BeCdSi2As4 (space group I-4) was studied in HSE06+SOC, where its undoped conductivity over relaxation time (900 K) equals 0.00026 ×10¹⁸ per Ω m s. Within r2SCAN+rVV10, Cr2SSe3 (space group P3m1) (temp. 600 K) is found to have a frequency below which heat is carried (50%) of 70 cm-1 and a frequency below which heat is carried (90%) of 119 cm-1. Within r²SCAN, Be2SSe (space group I-42d) is found to have a rms displacement along one axis at 0 K (Be) of 0.066 Å, a rms displacement along one axis at 0 K (Se) of 0.038 Å and a rms displacement along one axis at 0 K (S) of 0.046 Å. Within HSE06+SOC, n-type carriers in B20 GeRu (space group P213) is found to have a Seebeck coefficient at 900 K (doping 1e+18 per cm³) of 41 μV/K, a Seebeck coefficient at 900 K (doping 1e+19 per cm³) of 9 μV/K, a Seebeck coefficient at 900 K (doping 1e+20 per cm³) of -236 μV/K and a Seebeck coefficient at 900 K (doping 1e+21 per cm³) of -255 μV/K. MnO6SbSr (space group P312) was studied in r2SCAN+U, where its mean on site force constant (Sr) equals 78 N/m, its mean on site force constant (Mn) equals 335 N/m, its mean on site force constant (Sb) equals 402 N/m and its mean on site force constant (O) equals 196 N/m. Sc2TiN3 (space group I4/mmm) was studied in r²SCAN, where its volume equals 10.7 Å³/atom. Within r²SCAN, Cu2ZnGeTe2S2 (space group C2) is found to have an elastic constant (C44) of 40.7 GPa, an elastic constant (C55) of 28.3 GPa, an elastic constant (C66) of 44.3 GPa, an elastic constant (C15) of -11.2 GPa, an elastic constant (C25) of 2.3 GPa and an elastic constant (C35) of 10.9 GPa. Electrons in Ge4TeSe3 (space group Pmn21) was studied in r2SCAN+SOC (remark: The undoped crystal's own electrons and holes change the coefficient by 10 μV/K or more up to 10¹⁸ per cm³ at 600 K and up to 10¹⁹ at 900 K, and the second set's often at heavier doping and lower temperature too. Those values, of which some even have their sign reversed, hang on the gap, and on giving electrons and holes the same relaxation time. r2SCAN usually makes a gap too narrow. HSE06 gives these bands a gap of 0.81 eV), where its highest power factor over relaxation time (300 K) equals 16 ×10¹⁰ W/(m K² s), its highest power factor over relaxation time (600 K) equals 55 ×10¹⁰ W/(m K² s) and its highest power factor over relaxation time (900 K) equals 100 ×10¹⁰ W/(m K² s).